According to ωB97M-V//ωB97X-D3(BJ), the silylation channel of the gas-phase Nb(CH3)3Cl2 + Si2H6 reaction leading to Nb(SiH3)(CH3)3Cl + SiH3Cl has a quantum tunnelling correction factor at 100 °C from the Eckart model for the highest transition state of 1, a quantum tunnelling correction factor at 200 °C from the Eckart model for the highest transition state of 1, a quantum tunnelling correction factor at 300 °C from the Eckart model for the highest transition state of 1 and a quantum tunnelling correction factor at 400 °C from the Eckart model for the highest transition state of 1.
According to ωB97M-V//ωB97X-D3(BJ), the gas-phase formation of WO2(CH3O)Cl and HCl from WO2Cl2 and CH3OH by protonolysis has a quantum tunnelling correction factor at 100 °C from the Eckart model for the highest transition state of 1.3, a quantum tunnelling correction factor at 200 °C from the Eckart model for the highest transition state of 1.2, a quantum tunnelling correction factor at 300 °C from the Eckart model for the highest transition state of 1.1 and a quantum tunnelling correction factor at 400 °C from the Eckart model for the highest transition state of 1.1.